With vdW-DF-cx, we obtain for Ba$_{3}$Mo$_{2}$O$_{7}$ (I4/mmm) (under biaxial strain of -1% in the (110) plane) a V/N of 14.3 Å3/atom. With HSE06@PBE, we obtain for sodium metagermanate (Na$_{2}$GeO$_{3}$) (Cmc2$_{1}$) (in the Na$_{2}$SiO$_{3}$ lattice) a calculated VBM–CBM gap of 5.12 eV.